{"formula": "monoclinic Br2Ca2HgO2", "sg": "C2/m, monoclinic", "xc": "MACE-MPA-0+D3(BJ) (machine-learned potential)", "volume [Å³ per atom]": 21.0}
{"formula": "rhombohedral Co7CuNb3Ti", "sg": "R3m, rhombohedral", "xc": "MACE-MPA-0 (machine-learned potential)", "volume [Å³ per atom]": 12.8}
{"formula": "tetragonal InMg4Pd3", "sg": "P4/mmm, tetragonal", "case": "+2.4% uniaxial strain along [001]", "xc": "PET-MAD-S 1.6 (machine-learned potential)", "volume [Å³ per atom]": 17.1}
{"formula": "rhombohedral NiTiV3Zr", "sg": "R3m, rhombohedral", "xc": "r²SCAN", "volume [Å³ per atom]": 15.0}
{"formula": "monoclinic Au5Cr", "sg": "C2/m, monoclinic", "case": "+2% uniaxial strain along [001]", "xc": "PBEsol", "volume [Å³ per atom]": 16.7}
{"formula": "orthorhombic AlB4Mn2Mo", "sg": "Pmmm, orthorhombic", "xc": "MACE-MPA-0 (machine-learned potential)", "volume [Å³ per atom]": 9.1}
{"formula": "Ti7In4", "sg": "R-3m", "case": "+1% uniaxial strain along [0001]", "xc": "PBEsol", "volume [Å³ per atom]": 18.7}
{"formula": "trigonal Mo2SSe3", "sg": "P3m1, trigonal", "xc": "LDA", "volume [Å³ per atom]": 18.7}
{"formula": "Mg2C", "sg": "Fm-3m", "xc": "HSE06", "volume [Å³ per atom]": 13.2}
{"formula": "tetragonal Cd3Dy", "sg": "I4/mmm, tetragonal", "case": "-1.2% uniaxial strain along [110]", "xc": "PBEsol", "volume [Å³ per atom]": 22.1}
{"formula": "trigonal S3SeSn2", "sg": "P3m1, trigonal", "case": "+2% biaxial strain in the (0001) plane", "xc": "r2SCAN+D3(BJ)", "volume [Å³ per atom]": 24.4}
{"formula": "orthorhombic AsGa5N2P2", "sg": "F222, orthorhombic", "xc": "PBEsol", "remark": "doubtful: it relaxed to a cell whose proportions differ from the given one's by over 8%", "volume [Å³ per atom]": 16.5}